DFT results

Crystal	Symmetry	Method	Remark	Result
monoclinic CoHPO3·H2O	#7	r²SCAN+U+rVV10	-	site magnetic moment (max.) 2.62 Bohr magnetons; magnetisation μ0M 0.00 T; E(lowest non-FM order) − E(FM) -3 meV per magnetic atom
orthorhombic calcium chromium vanadium oxide (Ca8Cr7VO32)	#23	r²SCAN+U	the magnetic order is undecided	site magnetic moment (max.) 0.21 Bohr magnetons; magnetisation μ0M 0.02 T; E(lowest non-FM order) − E(FM) 0.0 meV per magnetic atom
tetragonal barium lanthanum oxide (BaLaO)	#129	r2SCAN	the magnetic order is undecided	site magnetic moment (max.) 0.15 Bohr magnetons; magnetisation μ0M 0.00 T; magnitude of the spin polarization at the Fermi level 0.00 %; E(lowest non-FM order) − E(FM) -3 meV per magnetic atom
tetragonal rubidium vanadium sulfide (RbV18S4)	#123	r2SCAN	the magnetic order is undecided	site magnetic moment (max.) 0.82 Bohr magnetons; magnetisation μ0M 0.02 T; magnitude of the spin polarization at the Fermi level 16 %
orthorhombic tantalum molybdenum sulfide (TaMoS4)	#51	r2SCAN	-	site magnetic moment (max.) 0.27 Bohr magnetons; magnetisation μ0M 0.00 T; E(lowest non-FM order) − E(FM) -13 meV per magnetic atom
orthorhombic nickel hafnium titanium oxide (NiHfTiO5)	#62	r²SCAN+U	-	site magnetic moment (max.) 1.67 Bohr magnetons; magnetisation μ0M 0.00 T; E(lowest non-FM order) − E(FM) -2 meV per magnetic atom
tetragonal Ba6Sc2HfNbO12Br2	#99	r²SCAN+rVV10	the magnetic order is undecided	site magnetic moment (max.) 0.31 Bohr magnetons; magnetisation μ0M 0.02 T; magnitude of the spin polarization at the Fermi level 79 %; E(lowest non-FM order) − E(FM) 0.0 meV per magnetic atom
Ba8RuTa15O48	P312	r2SCAN	the magnetic order is undecided	site magnetic moment (max.) 1.64 Bohr magnetons; magnetisation μ0M 0.03 T; E(lowest non-FM order) − E(FM) 0.0 meV per magnetic atom
tetragonal calcium tantalum oxide (Ca4TaO4)	#129	r2SCAN	the magnetic order is undecided	site magnetic moment (max.) 0.05 Bohr magnetons; magnetisation μ0M 0.02 T; magnitude of the spin polarization at the Fermi level 6 %
NaSr6O6(O2)	P21/c	r2SCAN	the magnetic order is undecided	site magnetic moment (max.) 0.35 Bohr magnetons; magnetisation μ0M 0.05 T; E(lowest non-FM order) − E(FM) 0.0 meV per magnetic atom
In31TcO32	P4mm	r2SCAN	-	site magnetic moment (max.) 2.06 Bohr magnetons; magnetisation μ0M 0.00 T; E(lowest non-FM order) − E(FM) -5 meV per magnetic atom
MnRu2Te	Fm-3m	r2SCAN	-	site magnetic moment (max.) 3.89 Bohr magnetons; magnetisation μ0M 0.94 T; magnitude of the spin polarization at the Fermi level 89 %; E(lowest non-FM order) − E(FM) 176 meV per magnetic atom